At the DFT-PBEsol level, CaS2O5 (C2/c) (with the lattice vectors of CaSe2O5) shows a computed minimum direct band gap of 3.725 eV.